{"compound": "Sr₄CoTiO₈", "space_group": "Cmmm", "method": "HSE", "theoretical Eg [eV]": 2.7}
{"compound": "Rb₃CaHg₂Br₉", "space_group": "P3̄m1", "method": "r2SCAN+rVV10", "theoretical Eg [eV]": 1.0}